DFT results

Within r2SCAN ΔSCF on r2SCAN+rVV10 geometries, a C atom (in C5H14OSbSeSi; bonded to 3 H and C) of the adsorbed product of the step O-Sb(OEt)2* + Se(SiMe3)2 → O-Sb(OEt)(Se(SiMe3))* + SiMe3(OEt) (earlier: Sb(OEt)3 binds at O-H and loses OEt as EtOH) on α-cristobalite SiO2(101) with 4.9 single silanols per nm² (coverage 0.61 per nm²) (remark: not checked against measurements; the product may have lower forms; less sure, as electrons probably drifted into a level that the hole pulls down) is found to have a core-level C 1s binding-energy shift (relative to C bonded to 3 H and C in gaseous Sb(OEt)3) of -0.17 eV and a final-state (screening) part of the C 1s shift (relative to C bonded to 3 H and C in gaseous Sb(OEt)3) of -0.69 eV.